Boltzmann equation in the hybrid HSE06 run on orthorhombic GdAsTe (Pnma), temperature: 300 finished: average phonon linewidth-to-frequency ratio at 300 K from the Boltzmann transport equation with HSE06 = 0.81 %, off-diagonal fraction κ_OD/κ_L at 300 K from phonon Boltzmann transport at the HSE06 level = 1.95 %